tungsten phosphide in P63/mmc, #194 was studied in r2SCAN, where its formation energy equals -0.35 eV per atom.

Within r2SCAN+rVV10, bismuth antimonide in Pmma, #51 is found to have a formation energy of 0.01 eV per atom.

Hf2Ti5N9 in C2/m, #12 was studied in r2SCAN, where its formation energy equals -1.79 eV per atom.

Within vdW-DF-cx, Mg8GeSb in Pmmm, #47 is found to have a formation energy of -0.10 eV per atom.

Within HSE06, CdInPS in R3m, #160 is found to have a formation energy of -0.54 eV per atom.

Cs2CdGeI6 in Fm-3m was studied in r2SCAN, where its formation energy equals -1.02 eV per atom.

FeF2 in Pa-3 was studied in r2SCAN, where its formation energy equals -2.34 eV per atom. Experimentally, FeF2 (P42/mnm) has a formation enthalpy of -711.3 kJ/mol (298 K).

Within r2SCAN, PbSn3As4 in Cmmm is found to have a formation energy of -0.05 eV per atom.

Within r2SCAN+U, tin tungstate in Cmmm, #65 is found to have a formation energy of -1.96 eV per atom. Measurements on SnWO4 (phase not stated) find a formation enthalpy of -1163 kJ/mol, or -2.009 eV/atom (298 K).

Within r2SCAN+rVV10, BiNOF6 in P-1, #2 (spin-paired calculation) is found to have a formation energy of -1.58 eV per atom.

Within r2SCAN, Rb2K2CuCdSnAs in Pmma, #51 is found to have a formation energy of -0.31 eV per atom.

Within r2SCAN, BaCaAg4 in P6/mmm, #191 is found to have a formation energy of -0.28 eV per atom.

Within vdW-DF-cx, WTe5 in Cmcm, #63 is found to have a formation energy of 0.12 eV per atom.

Tm2ZnO2Cl4 in P-3m1, #164 was studied in r2SCAN+D4, where its formation energy equals -2.83 eV per atom.

Within r2SCAN, CsBa5Ta4Nb2O18 in Pmmm is found to have a formation energy of -3.08 eV per atom.

titanium tritelluride in P21/m, #11 was studied in r2SCAN+rVV10, where its formation energy equals -0.58 eV per atom.

Within r2SCAN, AgBi2Cu3O7 in P2/m, #10 is found to have a formation energy of -0.81 eV per atom.

Within r2SCAN, Tl4CaO3 in Cc, #9 is found to have a formation energy of -1.14 eV per atom.

Within HSE06, calcium oxide in P63/mmc, #194 is found to have a formation energy of -2.92 eV per atom. Measurements on CaO (NaCl type, Fm-3m) find a formation enthalpy of -635.5 kJ/mol.

Within r2SCAN+rVV10, Ac2O2Te in I4/mmm, #139 is found to have a formation energy of -3.32 eV per atom.

Within r2SCAN, Sc3B5C in P-62m, #189 is found to have a formation energy of -0.85 eV per atom.

Within PBEsol, TiV4C4 in C2/m, #12 is found to have a formation energy of -0.68 eV per atom.

Within r2SCAN, Sc3Os3Ge2B in P-62m, #189 is found to have a formation energy of -0.73 eV per atom.

Ti2MnFe in Fm-3m, #225 was studied in r2SCAN, where its formation energy equals -0.15 eV per atom.